Computed values

Crystal	Symmetry	System	Method	Remark	Highest optical phonon frequency at Γ [cm^-1]
HgZnTe2	R3m	+3.6% biaxial strain in the (11-20) plane	MACE-MPA-0 (machine-learned potential)	without LO-TO splitting	139